DFT results

At the r2SCAN meta-GGA level, Mg4Rh3Cu (I4/mmm) shows a K_0 of 114 GPa.

At the r²SCAN+U level, Cs2MnF5 (P4/mmm) shows a K_0 of 23 GPa.